Simulation summary

[PBEsol] Hf2Pd (space group #139): lattice constant a = 3.256 Å, lattice constant c = 10.655 Å [experiment: a = 3.251, c = 11.061 Å (C11b)]
[PBEsol] zinc blende GaN with Ca on 8.33% of the cation sites and Ta on 4.17% of the cation sites, stress-free, one quasi-random Ga42Ca4Ta2N48 cell (remark: not checked against measurements): lattice constant a = 4.573 Å
[r2SCAN] Li2PdSb (space group F-43m): lattice constant a = 6.343 Å
[PBEsol] RuAl2 (space group #139): lattice constant a = 3.122 Å, lattice constant c = 8.419 Å
[HSE06] Zn0.67Mg0.33O (wurtzite), Ti content 2.08% of cation sites, compensating cation vacancies 2.08% of cation sites, stress-free, Zn30Mg16TiO48 SQS supercell, one configuration (remark: not checked against measurements): lattice constant a = 3.265 Å, lattice constant c = 5.174 Å
[r2SCAN+rVV10] wurtzite GaN co-doped with Zn (16.7% of cation sites) and Zr (16.7% of cation sites), (0001) epitaxial film, -2% biaxial strain, alloy modeled by one Ga32Zn8Zr8N48 SQS (remark: not checked against measurements): lattice constant a = 3.201 Å, lattice constant c = 5.301 Å
[r2SCAN] wurtzite AlN containing 33.3 at.% erbium relative to total cations, stress-free, Al32Er16N48 SQS supercell, one configuration (remark: not checked against measurements): lattice constant a = 3.337 Å, lattice constant c = 5.168 Å
[LDA] ZrO2 (polar orthorhombic Pca2₁) doped with In on 6.25% of the cation sublattice and charge-balanced by vacancies on 1.56% of O sites, (001) epitaxial film, 0% biaxial strain, alloy modeled by one Zr30In2O63 SQS (remark: not checked against measurements): lattice constant a = 5.212 Å, lattice constant b = 5.025 Å, lattice constant c = 5.049 Å
[r2SCAN] rock salt AlN with Ca on 8.33% of the cation sites and O on 8.33% of the anion sites, stress-free, one quasi-random Al44Ca4N44O4 cell (remark: not checked against measurements): lattice constant a = 4.116 Å
[r2SCAN+rVV10] Ruddlesden-Popper Ca2HfO4, (001) film at +2% biaxial strain, space group Pbca, the ideal Ruddlesden-Popper cell's axes a ≤ b (remark: not checked against measurements): lattice constant a = 4.099 Å, lattice constant b = 4.099 Å, lattice constant c = 11.607 Å, volume per formula unit = 97.50 Å³, mean bond angle at the anions that join octahedra = 149.8 degrees
[PBEsol] wurtzite AlN co-doped with Zn (25% of cation sites) and V (12.5% of cation sites), stress-free, Al30Zn12V6N48 SQS supercell, one configuration (remark: not checked against measurements): lattice constant a = 3.153 Å, lattice constant c = 5.049 Å
[r2SCAN+rVV10] rock salt-type GaN:Zn,Ti (16.7% Zn, 16.7% Ti, relative to all cations), stress-free, Ga32Zn8Ti8N48 SQS supercell, one configuration (remark: not checked against measurements): lattice constant a = 4.239 Å
[LDA] anatase TiO2 co-doped with 2 La on Ti and 2 Cl on O sites per 8 formula units, lowest-energy configuration found, relaxed to zero stress, space group P-1, parent anatase axes with a ≤ b (remark: not checked against measurements; the anatase cell is probably only metastable; the anatase cell is partly reconstructed): lattice constant a = 3.864 Å, lattice constant b = 3.864 Å, lattice constant c = 11.072 Å, volume per formula unit = 40.28 Å³, largest deviation of a cell angle from 90° = 11.1 degrees
[r2SCAN+rVV10] wurtzite Ga0.75Sc0.25N with B on 4.17% of the cation sites, stress-free, one quasi-random Ga34Sc12B2N48 cell (remark: not checked against measurements): lattice constant a = 3.243 Å, lattice constant c = 5.144 Å
[r2SCAN+rVV10] rock salt Al0.67Sc0.33N with Mg on 18.8% of the cation sites and compensating vacancies on 6.25% of the N sites, stress-free, one quasi-random Al23Sc16Mg9N45 cell (remark: not checked against measurements): lattice constant a = 4.291 Å
[PBEsol] wurtzite GaN co-doped with Mg (8.33% of cation sites) and Zr (8.33% of cation sites), (0001) epitaxial film, -2% biaxial strain, alloy modeled by one Ga40Mg4Zr4N48 SQS (remark: not checked against measurements): lattice constant a = 3.172 Å, lattice constant c = 5.271 Å
[r2SCAN] planar-constrained hexagonal h-AlN doped with Hf on 6.25% of cation sites and charge-balanced by 2.08% cation vacancies, stress-free, Al44Hf3N48 SQS supercell, one configuration (remark: not checked against measurements): lattice constant a = 3.319 Å, lattice constant c = 4.213 Å
[PBEsol] wurtzite AlN co-doped with In (12.5% of cation sites) and Gd (12.5% of cation sites), stress-free, Al36In6Gd6N48 SQS supercell, one configuration (remark: not checked against measurements): lattice constant a = 3.251 Å, lattice constant c = 5.170 Å
[PBEsol] GaN, layered hexagonal, buckling suppressed by constraint, Lu dopant on 4.17% of cation sites, stress-free, Ga46Lu2N48 SQS supercell, one configuration (remark: not checked against measurements): lattice constant a = 3.334 Å, lattice constant c = 4.708 Å
[r2SCAN] polar orthorhombic (Pca21) ZrO2 with S on 3.12% of the anion sites, fully relaxed Zr32O62S2 supercell (remark: not checked against measurements): lattice constant a = 5.317 Å, lattice constant b = 5.107 Å, lattice constant c = 5.113 Å
[r2SCAN+rVV10] HfO2 (polar orthorhombic Pca2₁) doped with Ba on 6.25% of the cation sublattice and charge-balanced by vacancies on 3.12% of O sites, (001) epitaxial film, +2% biaxial strain, alloy modeled by one Hf30Ba2O62 SQS (remark: not checked against measurements): lattice constant a = 5.384 Å, lattice constant b = 5.114 Å, lattice constant c = 5.047 Å
[r2SCAN+rVV10] wurtzite ZnO containing 8.33 at.% beryllium relative to total cations, (0001) epitaxial film, -2% biaxial strain, alloy modeled by one Zn44Be4O48 SQS (remark: not checked against measurements): lattice constant a = 3.115 Å, lattice constant c = 5.223 Å
[LDA] perovskite-type SrHfO3 with 1 Sr atom and 1 O atom removed from a cell of 8 formula units, most stable configuration found, stress-free, Pm symmetry, pseudocubic setting (a ≤ b ≤ c) (remark: not checked against measurements): lattice constant a = 4.028 Å, lattice constant b = 4.039 Å, lattice constant c = 4.054 Å, volume per formula unit = 65.95 Å³, mean bond angle at the anions that join octahedra = 158.0 degrees, largest deviation of a cell angle from 90° = 0.6 degrees
[PBEsol] a (100) superlattice of rutile TiO2 and SiO2, 3 and 3 cation planes in turn, stress-free, space group P2/m, the ideal rutile cell's axes (remark: not checked against measurements): lattice constant a = 4.459 Å, lattice constant b = 4.347 Å, lattice constant c = 2.805 Å, volume per formula unit = 27.18 Å³, largest deviation of a cell angle from 90° = 0.2 degrees